First-principles data

YNi4Pt8 in I4/mmm, No. 139 / DFT (r2SCAN) / electron occupation of the 4d subshell per yttrium atom: 2.0 / yttrium 4d band centre (filled states only, Fermi level at zero): -3.35 eV / electron occupation of the 3d subshell per nickel atom: 8.7 / nickel 3d band centre (filled states only, Fermi level at zero): -2.26 eV / electron occupation of the 5d subshell per platinum atom: 9.0 / platinum 5d band centre (filled states only, Fermi level at zero): -3.36 eV
Zr2Re in P4_2/mnm, No. 136 / DFT (r2SCAN) / electron occupation of the 4d subshell per zirconium atom: 3.1 / zirconium 4d band centre (filled states only, Fermi level at zero): -1.53 eV / electron occupation of the 5d subshell per rhenium atom: 6.0 / rhenium 5d band centre (filled states only, Fermi level at zero): -2.29 eV
SrRh12B6 in R-3m, No. 166 / DFT (r2SCAN) / electron occupation of the 4d subshell per rhodium atom: 8.1 / rhodium 4d band centre (filled states only, Fermi level at zero): -3.13 eV / electron occupation of the 2p subshell per boron atom: 2.4 / boron 2p band centre (filled states only, Fermi level at zero): -4.42 eV
V4CoIr5 in P4/mmm / DFT (r2SCAN) / electron occupation of the 3d subshell per vanadium atom: 3.9 / vanadium 3d band centre (filled states only, Fermi level at zero): -2.14 eV / electron occupation of the 3d subshell per cobalt atom: 7.6 / cobalt 3d band centre (filled states only, Fermi level at zero): -3.06 eV / electron occupation of the 5d subshell per iridium atom: 7.9 / iridium 5d band centre (filled states only, Fermi level at zero): -3.51 eV